{"compound": "B2 V1", "system": "(10-11) film, thickness ≈ 8 Å, Ti substituted for the outermost V", "method": "mBEEF", "vacuum work function [eV]": 4.5}